{"formula": "hexagonal Mg14GaSn", "sg": "P-6m2", "case": "V(Mg)^{×} (next to 12 Mg), 32-atom cell, from the pure elements", "xc": "r²SCAN+rVV10", "remark": "doubtful: it includes the strain energy of another functional's geometry", "E_f [eV]": 1.01}
{"formula": "W9NiSi6", "sg": "C2", "case": "neutral Si-on-W antisite (15-fold site), 32-atom cell, from the pure elements", "xc": "optPBE-vdW", "remark": "doubtful: it includes the strain energy of another functional's geometry", "E_f [eV]": 1.29}
{"formula": "monoclinic In2Ga5P4As3", "sg": "Cm", "case": "V(Ga)^{×} (site 4 of 5), 28-atom cell, from the pure elements", "xc": "DFT (PBEsol)", "E_f [eV]": 3.83}
{"formula": "orthorhombic KNaTa2O6", "sg": "Amm2", "case": "Na(K)^{×}, 40-atom cell, from the pure elements", "xc": "hybrid DFT (HSE06)", "remark": "doubtful: it includes the strain energy of another functional's geometry", "E_f [eV]": 0.14}
{"formula": "orthorhombic P", "sg": "Amm2", "case": "Cu(i)^{×}, 24-atom cell, from the pure elements", "xc": "r²SCAN+D3(BJ)", "E_f [eV]": 0.24}
{"formula": "h-LiMnBO3", "case": "V(O)^{×} (site 1 of 3), 36-atom cell, from the pure elements", "xc": "hybrid DFT (HSE06)", "remark": "not the ground state", "E_f [eV]": 6.02}
{"formula": "orthorhombic Cs2AgCuO4", "sg": "Amm2", "case": "V(Cs)^{×} (6-fold site), 32-atom cell, from the pure elements", "xc": "hybrid DFT (HSE06)", "remark": "doubtful: it includes the strain energy of another functional's geometry", "E_f [eV]": 4.66}
{"formula": "monoclinic Ca2BN", "sg": "C2/m", "case": "Ca(i)^{×}, 24-atom cell, from the pure elements", "xc": "AM05", "remark": "doubtful: it includes the strain energy of another functional's geometry", "E_f [eV]": 2.97}
{"formula": "rhombohedral BaCu2In", "sg": "R-3m", "case": "V(Ba)^{×}, 32-atom cell, from the pure elements", "xc": "DFT (r2SCAN)", "E_f [eV]": 2.50}
{"formula": "LaYSeS", "sg": "R3m", "case": "neutral S vacancy, 28-atom cell, from the pure elements", "xc": "MS-PBEl", "remark": "doubtful: it includes the strain energy of another functional's geometry", "E_f [eV]": 4.55}
{"formula": "tetragonal TiMn2Al", "sg": "P4/mmm", "case": "Ti(Al)^{×}, 32-atom cell, from the pure elements", "xc": "DFT (PBEsol)", "E_f [eV]": 0.38}
{"formula": "tetragonal SrZn2Al6", "sg": "P4/mmm", "case": "Sr(Al)^{×} (site 1 of 3), 36-atom cell, from the pure elements", "xc": "rev-vdW-DF2", "remark": "doubtful: it includes the strain energy of another functional's geometry", "E_f [eV]": 0.97}